When C₈H₁₀N₄O₄ (No. 2) is calculated with r²SCAN+rVV10, the hull distance is 236 meV atom⁻¹, the cohesive energy per atom is 4.78 eV per atom and the theoretical density is 1.65 g/cc.

When Np₃ScRb₂O₁₂ (No. 12) is calculated with r²SCAN+U, the Sc quadrupolar coupling constant CQ (absolute value) is 4.99 MHz and the frequency of the uppermost Sc NQR line is 1.03 MHz.

We ran HSE on Fe8Al4C (Pmm2) and found that its calculated electronic band gap is 0.0 eV.

We ran r²SCAN on SnAg₄Pd (No. 12) and found that its occupation n_4d per Pd atom is 9.5, its centre of gravity of the occupied Pd 4d states with respect to the Fermi energy is -2.57 eV, its occupation n_4d per Ag atom is 9.8, its centre of gravity of the occupied Ag 4d states with respect to the Fermi energy is -4.97 eV, its occupation n_5s per Sn atom is 1.6 and its centre of gravity of the occupied Sn 5s states with respect to the Fermi energy is -7.71 eV.

We ran r²SCAN on VPd6Cd (P4/mmm) and found that its mean net atomic charge of V from Bader analysis is 1.32 e, its mean net atomic charge of Pd from Bader analysis is -0.31 e and its mean net atomic charge of Cd from Bader analysis is 0.51 e.

When ordered W₀.₂₅Mo₀.₇₅S₂ (No. 187) is calculated with r²SCAN+rVV10, the modulus of elasticity in shear is 40.4 GPa, the elastic modulus is 98.6 GPa, the negative ratio of transverse to axial strain is 0.22, the theoretical density is 5.57 g/cc, the bulk modulus is 40.5 GPa and the elastic anisotropy index Aᵁ is 5.7.

We ran r²SCAN+rVV10 shifted to the HSE06 gap on UK₅S₅ (No. 12) and found that its index of refraction for a-polarized light (589 nm) is 2.06, its index of refraction at 589 nm for light polarized perpendicular to the ab-plane is 2.08 and its b-axis refractive index at 589 nm is 2.11.

We ran r²SCAN+U on Co₄ZnCu₃O₁₂ (No. 204) and found that its magnetic moment on the cobalt atom is 0.03 Bohr magnetons.

We ran r²SCAN on Sc₂OSe₂ (No. 72) and found that its average electron effective mass is 0.53 m0.

When SnGa₂Y₂ (No. 65) is calculated with r²SCAN, the mean Y Bader volume is 17.4 Å³, the mean Ga Bader volume is 23.0 Å³ and the mean Sn Bader volume is 35.3 Å³.

When C₁₁H₁₃ClN₂O (No. 2) is calculated with HSE, the calculated electronic band gap is 4.0 eV.

When ordered SrPt₂Ga₀.₅Al₁.₅ (No. 115) is calculated with r²SCAN, the real dielectric function ε1(633 nm) is -12 and the imaginary relative permittivity (2nk) at 633 nm is 15.